r2SCAN meta-GGA run on orthorhombic Ag₃Cd₄ [Immm, #71] finished: unscreened free-electron (Drude) plasma energy = 8.85 eV, lowest unscreened intraband plasma energy over electric-field directions = 8.63 eV, lowest plasmon energy = 7.64 eV, −ε′/ε″ (633 nm) = 1.1, opaque-surface solar absorptance α_sol = 19 %, visible light transmittance of a 10 nm film = 24 %
r2SCAN meta-GGA run on tetragonal CuGa₂Ti₂ [P4/mbm, #127] finished: unscreened free-electron (Drude) plasma energy = 2.49 eV, lowest unscreened intraband plasma energy over electric-field directions = 2.07 eV, lowest plasmon energy = 16.59 eV, opaque-surface solar absorptance α_sol = 46 %, visible light transmittance of a 10 nm film = 22 %, spectral extent of optical hyperbolicity = 0.00 eV